Simulation summary

Na2NbBiO6 (R-3) by revPBE → average volume per atom 13.4 Å³/atom
PdNi3Ge2Si2 (Pm), (001) in-plane biaxial strain of -2% by PBE → lattice parameter a 5.286 Å, b lattice parameter 3.376 Å, length of lattice vector c 6.060 Å, theoretical density 7.429 g/cm3, mean nearest-neighbor separation 2.341 Å, min. Ge–1NN distance 2.315 Å
Be4TeS7 (F-43m) by HSE06 → calculated bandgap 0.00 eV
Mn2Fe3 (Fmmm), -3.6% (001) biaxial strain, out-of-plane dimension fixed by PBEsol → electronic density of states near the Fermi level (within about 0.2 eV) 1.258 states/eV per atom, spin polarization near the Fermi level 32.42 %, largest on-site spin moment 1.896 μ_B, strain energy 58.20 meV per atom, ⟨σ∥⟩ (tension positive) -26.84 GPa